1. Si(111) with a full monolayer of H in on-top sites, band of the Si-H stretch of SiH bonded to three Si (the higher in wavenumber of 2 such; 2 modes per cell) at the reacting site after the step Si-H* + Hf(NEtMe)4 → Si-Hf(NEtMe)3* + HNEtMe, 1.2 nm² cell: rev-vdW-DF2 (remark: the product may have lower forms) harmonic wavenumber (intensity-weighted mean) 2119 cm-1
2. hydroxylated α-cristobalite SiO2(101) (single silanols, 4.9 OH/nm²), band of the rock of CH3 bonded to Si (mixed with the antisymmetric Si-C stretch of CH3 bonded to Si; the 4th highest in wavenumber of 4 such; one mode per cell) at the reacting site after the step O-H* + SiMe3Cl → O-SiMe2Cl* + CH4, 1.6 nm² cell: rev-vdW-DF2 (remark: such values missed their lab check in r2SCAN+rVV10; the product may have lower forms) harmonic wavenumber 686 cm-1